NiP4Si3 (space group I-42m, no. 121), neutral native silicon interstitial (Si_i), 32-atom supercell, elemental reference states | LDA | formation energy E_f: 3.05 eV
Sr2TiNbO6 (space group P4/mmm), neutral O vacancy (next to 2 Ti), 30-atom cell, from the pure elements | LDA | formation energy E_f: 6.47 eV
Sn2SSe (space group R-3m), neutral S vacancy, 32-atom cell, from the pure elements | PBEsol (remark: doubtful) | formation energy E_f: 2.19 eV
C3GeSi4 (space group Cm, no. 8), neutral silicon vacancy (VSi) (site 1 of 4), 32-atom supercell, elemental reference states | PBE (remark: doubtful) | formation energy E_f: -0.20 eV
InN3Sc2 (space group Immm, no. 71), neutral nitrogen vacancy (VN) (site 1 of 2), biaxially strained by +2.4% in the (001) plane ({110} in cubic notation), cell of 30 atoms, elemental reference states | MACE-MPA-0 (machine-learned potential) | formation energy E_f: 2.34 eV
Co3NiSi8 (space group C2/m, no. 12), neutral cobalt vacancy (VCo) (site 1 of 2), 36-atom supercell, elemental reference states | PBEsol | formation energy E_f: 2.65 eV
C2GeSi (space group R3m, no. 160), neutral carbon antisite on the silicon site (CSi), 28-atom supercell, elemental reference states | PBEsol | formation energy E_f: 3.85 eV
AlInO3 (space group R3c), neutral Al vacancy, 40-atom cell, from the pure elements | MACE-MPA-0+D3(BJ) (machine-learned potential) | formation energy E_f: 10.90 eV
HfNbS4 (space group P-3m1, no. 164), neutral sulfur vacancy (VS) (next to 3 Nb), 24-atom supercell, elemental reference states | optB88-vdW (remark: doubtful: it includes the strain energy of another functional's geometry) | formation energy E_f: 2.86 eV
Al5InN6 (space group R3, no. 146), neutral aluminum vacancy (VAl) (site 1 of 3), 24-atom supercell, elemental reference states | r²SCAN | formation energy E_f: 9.12 eV
MgZnSSe (space group P3m1), neutral Se-on-S antisite (site 3 of 3), 48-atom cell, from the pure elements | vdW-DF-cx (remark: doubtful: it includes the strain energy of another functional's geometry) | formation energy E_f: 0.48 eV
bridgmanite (MgO3Si), neutral magnesium vacancy (VMg), 40-atom supercell, elemental reference states | PBEsol | formation energy E_f: 8.34 eV
Ge7Si3 (space group Cm, no. 8), neutral germanium vacancy (VGe) (site 1 of 7), 30-atom supercell, Ge-rich conditions | PBE (remark: doubtful: it includes the strain energy of another functional's geometry) | formation energy E_f: 1.82 eV
Ru2Pt (space group R32), neutral Pt vacancy, 24-atom cell, Pt-rich | PBEsol | formation energy E_f: 2.02 eV
In3PSb2 (space group P3m1, no. 156), neutral antimony antisite on the phosphorus site (SbP), 24-atom supercell, elemental reference states | PBEsol (remark: doubtful: it includes the strain energy of another functional's geometry) | formation energy E_f: -0.19 eV
Ag2CdMg (space group Fm-3m, no. 225), neutral cadmium antisite on the magnesium site (CdMg), 32-atom supercell, elemental reference states | rev-vdW-DF2 (remark: doubtful: it includes the strain energy of another functional's geometry) | formation energy E_f: 0.50 eV
Al2As3Ga2P (space group P-4m2, no. 115), neutral gallium vacancy (VGa), +0.5% biaxial strain in the (001) plane of the ordered structure, 32-atom supercell, referenced to the pure elements | LDA (remark: doubtful: it includes the strain energy of another functional's geometry) | formation energy E_f: 3.66 eV
MoN4TaW2 (space group P3m1, no. 156), neutral molybdenum vacancy (VMo), 32-atom supercell, elemental reference states | PET-OMat-S (machine-learned potential) | formation energy E_f: 1.38 eV
Hf2CSn MAX phase (space group P63/mmc), neutral Hf-on-Sn antisite, 32-atom cell, from the pure elements | PBEsol | formation energy E_f: 1.83 eV
NiRu3Y2 (space group R-3m, no. 166), neutral nickel vacancy (VNi), 24-atom supercell, elemental reference states | PBE (remark: doubtful: it includes the strain energy of another functional's geometry) | formation energy E_f: 2.05 eV
cuprite (Cu2O), neutral interstitial fluorine atom (F_i), 24-atom supercell, O-rich conditions | PBE (remark: doubtful: it includes the strain energy of another functional's geometry) | formation energy E_f: -1.50 eV
6H-SZn (space group P63mc, no. 186), neutral sulfur vacancy (VS) (site 2 of 3), 36-atom supercell, Zn-rich conditions | PBE | formation energy E_f: 1.93 eV
Cl6Cs2Pt (space group Fm-3m, no. 225), neutral cesium vacancy (VCs), 36-atom supercell, elemental reference states | SevenNet-0 (machine-learned potential) | formation energy E_f: 4.26 eV
Ge5Si (space group Imm2, no. 44), neutral germanium antisite on the silicon site (GeSi), -0.75% biaxial (001) strain, 54-atom supercell, Ge-rich conditions | LDA (remark: doubtful: it includes the strain energy of another functional's geometry) | formation energy E_f: 0.01 eV
MoTe2 (space group P21/m, no. 11), neutral interstitial hydrogen atom (H_i), 24-atom supercell, Mo-rich conditions | r²SCAN (remark: doubtful: it includes the strain energy of another functional's geometry) | formation energy E_f: 0.66 eV
In2PAs (space group P-4m2), neutral P-on-In antisite, 32-atom cell, from the pure elements | RPBE (remark: doubtful: it includes the strain energy of another functional's geometry) | formation energy E_f: 2.01 eV
Al4CuMgO8 (space group F-43m, no. 216), neutral oxygen vacancy (VO) (next to 3 Al and 1 Mg), 28-atom supercell, elemental reference states | MACE-MPA-0 (machine-learned potential) | formation energy E_f: 6.12 eV
theta-Al2O3 (space group C2/m), neutral O vacancy (site 1 of 3), 30-atom cell, Al-rich | LDA | formation energy E_f: 1.41 eV
bixbyite Lu2O3, neutral oxygen vacancy (VO), 40-atom supercell, O-rich conditions | r²SCAN | formation energy E_f: 6.99 eV
ScGe2NbO8 (space group I-4), neutral Ge vacancy (site 1 of 2), 24-atom cell, from the pure elements | MACE-MPA-0 (machine-learned potential) | formation energy E_f: 10.18 eV
Mo2NbS3Se3 (space group P3m1, no. 156), neutral sulfur antisite on the molybdenum site (SMo) (site 1 of 2), 36-atom supercell, elemental reference states | PET-OMAD-S (machine-learned potential) (remark: doubtful: it includes the strain energy of another functional's geometry) | formation energy E_f: 5.22 eV
BO4Sb (space group I-4, no. 82), neutral boron vacancy (VB), 24-atom supercell, elemental reference states | PET-OMat-S+D3(BJ) (machine-learned potential) | formation energy E_f: 10.35 eV